Task: estimate the r2SCAN meta-GGA result for the calcium titanium nitride CaTiN2 [Pmmn, No. 59].
Answer: static permittivity 29.1

Q: What does r2SCAN meta-GGA give for the N 1s XPS peak of Al7C3N3 [P63mc, No. 186] (reference: TiN, in space group 225)?
A: The binding energy from the Fermi level is 397.45 eV, the binding energy shift is 0.28 eV, the initial state part of the shift is -0.68 eV and the screening part of the shift is 0.96 eV.

Task: estimate the r2SCAN meta-GGA result for hexagonal BiPO4 [P3121, No. 152].
Answer: electron Frohlich coupling 4.86, electron polaron binding 255 meV and mean longitudinal polar phonon 49 meV

Task: estimate the r²SCAN+rVV10 result for Lu(OH)2Cl [P21/m, No. 11] (remark: without LO-TO splitting).
Answer: top optical phonon 3689 cm-1